DFT results

HSE06+BSE run on ScAlO3 (scandium aluminate) in R-3 finished: binding energy of the lowest direct exciton = 0.922 eV, energy of the lowest bright exciton = 5.499 eV, refractive index at 589 nm with excitons = 2.018
SCAN run on ZnTe (zinc telluride) in P6_422 finished: theoretical smallest direct gap = 0.746 eV; vs experiment: ZnTe (zinc blende, F-43m): band gap 2.25 eV
rev-vdW-DF2 run on LiScCuAl in F-43m (remark: without LO-TO splitting) finished: highest zone-center phonon = 413 cm⁻¹
r2SCAN run on Ir2PdSi2 in P4/mbm finished: theoretical band gap = 0.00 eV
r2SCAN run on Cs2OsO2F4 in C2/m, -1.2% uniaxial strain along [001] (remark: without LO-TO splitting) finished: highest zone-center phonon = 949 cm⁻¹
LDA run on Co2TaSi2 in Fmmm finished: density of states within about 0.4 eV of the Fermi level = 0.571 states/eV per atom
MACE-MPA-0 (machine-learned potential) run on AgAl2Te3I in Cm finished: shear modulus (Hill average) = 11.13 GPa, Young's modulus (Hill average) = 28.68 GPa, Poisson's ratio (Hill average) = 0.288, longitudinal speed of sound in a polycrystal = 2.859 km/s, transverse speed of sound in a polycrystal = 1.559 km/s, elastic Debye temperature = 158.6 K
MS2 run on Be5Zr in P6/mmm finished: formation energy = -0.24 eV per atom
LDA run on PtAg3 in C2/m (remark: without LO-TO splitting) finished: highest zone-center phonon = 208 cm⁻¹
r2SCAN run on MgZn2Se3 in I-4m2, -3% biaxial strain in the (001) plane finished: theoretical smallest direct gap = 2.270 eV
r2SCAN run on Li3MgLa2Pd4 in C222 finished: volume = 20.1 Å³ per atom
r2SCAN+rVV10 run on Au3AgCu2 in P4/mmm finished: density of states within about 0.2 eV of the Fermi level = 0.267 states/eV per atom
PBEsol run on Ag2TeI4 in I4/m finished: elastic Debye temperature = 112.9 K
PBEsol run on ScAuTe2 in R-3m finished: shear modulus (Hill average) = 9.55 GPa, Young's modulus (Hill average) = 26.62 GPa, elastic constant C11 = 41.69 GPa, elastic constant C12 = 21.58 GPa, elastic constant C13 = 43.01 GPa, elastic constant C33 = 182.3 GPa
r2SCAN run on TiNiSn (titanium nickel tin) in P6_3/mmc finished: density = 7.921 g/cm³, mean distance to the nearest neighbour = 2.633 Å, lattice constant a = 4.386 Å, lattice constant c = 5.671 Å, mean distance from the Ti site to its 14 nearest neighbours = 2.892 Å; vs experiment: TiNiSn (AgAsMg type, F-43m): density 7.14 g/cm³ (powder, X-ray density)
PBEsol run on Zn3GaN4 in P-43m finished: formation energy = 0.26 eV per atom
SOGGA11-X run on Au2HPS4 in P1, +1% biaxial strain in the (001) plane finished: theoretical smallest direct gap = 5.014 eV
PET-OMat-S (machine-learned potential) run on Cd2Hg2ZnSe5 in R3m finished: lowest optical phonon at the zone centre (negative if imaginary) = 20.07 cm⁻¹
HSE06 run on YCu4Ga2 in I4/mmm, on the lattice of YCu4Al2 finished: theoretical band gap = 0.00 eV
PBEsol+D3(BJ) run on Na4BaSb2 in R-3m, on the lattice of Na4BaAs2 finished: theoretical band gap = 0.82 eV
vdW-DF2 run on Ag2CuAuSb2 in P-4m2 finished: density of states within about 0.4 eV of the Fermi level = 0.391 states/eV per atom, highest zone-centre vibration of the computed cell = 123.2 cm⁻¹
HSE06 run on TaZn2Si in P4/mmm finished: formation energy = -0.04 eV per atom
r2SCAN run on MgHgF4 in P4/mmm finished: onset of strong absorption (10 per μm) = 4.418 eV, reflectance at 589 nm = 6.095 %, refractive index at 589 nm = 1.656, extinction coefficient at 589 nm = 0.000, refractive index at 193 nm = 1.555, extinction coefficient at 193 nm = 0.363
r2SCAN+D3(BJ)-ATM run on Ca2PtO4 in Cmmm finished: formation energy = -2.24 eV per atom